DFT results

Sc-doped layered hexagonal AlN (41.7% of cation sites, layers held flat), in-plane cell vectors of the wurtzite phase's (0001) plane scaled by -3% biaxial strain, one special quasi-random Al₂₈Sc₂₀N₄₈ cell
functional: HSE06 on r2SCAN+rVV10 geometries
remark: not checked against measurements
energy relative to the wz film: 394.8 meV per formula unit

layered hexagonal (held flat) AlN with B on 4.17% of the cation sites, clamped to the wurtzite phase's (0001) plane at +3% biaxial strain, one quasi-random Al46B2N48 cell
functional: HSE06 on r2SCAN+rVV10 geometries
remark: not checked against measurements
energy relative to the wz film: 231.9 meV per formula unit

layered hexagonal (held flat) Al0.67Sc0.33N with B on 16.7% of the cation sites, clamped to the wurtzite phase's (0001) plane at -2% biaxial strain, one quasi-random Al24Sc16B8N48 cell
functional: r2SCAN+rVV10
remark: not checked against measurements
energy relative to the wz film: 236.1 meV per formula unit

Lu-doped layered hexagonal AlN (33.3% of cation sites, layers held flat), in-plane cell vectors of the wurtzite phase's (0001) plane scaled by -1% biaxial strain, one special quasi-random Al₃₂Lu₁₆N₄₈ cell
functional: PBEsol
remark: not checked against measurements
energy relative to the wz film: 347.0 meV per formula unit

layered hexagonal (held flat) AlN with Lu on 8.33% of the cation sites, clamped to the wurtzite phase's (0001) plane at -1% biaxial strain, one quasi-random Al44Lu4N48 cell
functional: PBEsol
remark: not checked against measurements
energy relative to the wz film: 440.1 meV per formula unit

layered hexagonal AlN co-doped with 8.33 cat% Ca and 8.33 cat% Si, held flat, in-plane cell vectors of the wurtzite phase's (0001) plane scaled by +3% biaxial strain, one special quasi-random Al₄₀Ca₄Si₄N₄₈ cell
functional: HSE06 on r2SCAN+rVV10 geometries
remark: not checked against measurements
energy relative to the wz film: 252.5 meV per formula unit

Lu-doped layered hexagonal GaN (16.7% of cation sites, layers held flat), in-plane cell vectors of the wurtzite phase's (0001) plane scaled by 0% biaxial strain, one special quasi-random Ga₄₀Lu₈N₄₈ cell
functional: r²SCAN
remark: not checked against measurements
energy relative to the wz film: 450.5 meV per formula unit

ZnO, layered hexagonal structure, planar layers (constrained), ε_xx = ε_yy = -2% referred to the wurtzite phase's (0001) plane
functional: HSE06 on r2SCAN+rVV10 geometries
remark: not checked against measurements
energy relative to the wz film: 411.2 meV per formula unit

In-doped layered hexagonal AlN (16.7% of cation sites, layers held flat), in-plane cell vectors of the wurtzite phase's (0001) plane scaled by +1% biaxial strain, one special quasi-random Al₄₀In₈N₄₈ cell
functional: PBEsol
remark: not checked against measurements
energy relative to the wz film: 402.7 meV per formula unit

layered hexagonal (held flat) Al0.75Sc0.25N with La on 8.33% of the cation sites, clamped to the wurtzite phase's (0001) plane at -2% biaxial strain, one quasi-random Al32Sc12La4N48 cell
functional: r²SCAN
remark: not checked against measurements
energy relative to the wz film: 470.3 meV per formula unit